First-principles data

[LDA (VWN)] Tl2ICl (Amm2): electron effective mass = 0.42 m₀
[AM05] Y3CuO6 (P2/m) (remark: doubtful): electron effective mass = 1.76 m₀
[r2SCAN+D3(BJ)] Na2LaYSe4 (P2/m) (remark: doubtful): electron effective mass = 0.56 m₀
[LAK] Th4N4Br3Cl (I4mm): electron effective mass = 0.77 m₀
[r²SCAN] CsKLi2Te2 (P4mm): electron effective mass = 0.29 m₀
[r²SCAN] B6Sb5P (P31m): electron effective mass = 0.29 m₀
[MS-PBEl] Cu2CdZrS2Se2 (Fmm2): electron effective mass = 0.75 m₀
[HLE16] KIF6 (R-3) (remark: doubtful): electron effective mass = 5.02 m₀
[HSE06] CsK2Tl2H5 (C2/m): electron effective mass = 0.43 m₀
[PBEsol] AgGaC4P2N2 (Cmm2): electron effective mass = 1.65 m₀
[r²SCAN] CsHgBiBr3Cl3 (P1): electron effective mass = 1.09 m₀
[rVV10] ZnC2N2S2 (C2/m): electron effective mass = 1.17 m₀